Simulation summary

DFT (r2SCAN) gives a Cd-for-Hg substitution (4-fold site) in Rb5Hg19 intermetallic [I4/m, #87] (1 out of 19) a substitution energy E_sub of 0.28 eV.

DFT (PBEsol) predicts that Ti4IrAu intermetallic [P4/mmm, #123] has a V/N of 15.7 Å^3/atom.

r2SCAN+D3(BJ) predicts that the (100) facet of Mg6AuGa intermetallic [I4/mmm, #139] (film 4.9 angstroms in thickness) has a workfunction of 3.88 eV.

DFT (PBEsol) predicts that the (001) facet of nickel tin antimonide (Ni8Sn2Sb) [Immm, #71] (film 10.9 angstroms in thickness) has a surface energy per unit area of 2.06 J m-2.

r2SCAN+rVV10+SOC gives InGaAsSb(110) [P222_1, #17] (film 8.6 angstroms in thickness) an electron affinity (EA) of 3.80 eV.

DFT (r2SCAN) gives a neutral Ga-on-As antisite defect in chalcopyrite GaAlAs2 [I-42d, #122] (pure-element reservoirs, 40-atom supercell) a defect formation energy of 2.99 eV.

GAM gives the (110) surface of K2GeF6 [Fm-3m] (8.7 Å film) an electron affinity (EA) of 2.18 eV.

r2SCANh predicts that a vanadium-for-Ta substitution in thoreaulite (Ta2SnO6) (12.5% V doping) has a calculated maximum gap around the Fermi energy of 1.816 eV and a calculated E_gap (HOMO-LUMO) of 1.816 eV.